DFT results

CaIr2GaGe [I4mm] / r2SCAN / E_f: -0.7 eV atom⁻¹
tetragonal Hg2Cd2ZnSe5 [I-4m2, #119] / HSEsol / E_f: -0.6 eV atom⁻¹
monoclinic YSb3Se6 [P2_1/m, #11] / r2SCAN+rVV10 / E_f: -0.7 eV atom⁻¹
hexagonal Ti5Si3B [P6_3/mcm, #193] / r2SCAN / E_f: -0.8 eV atom⁻¹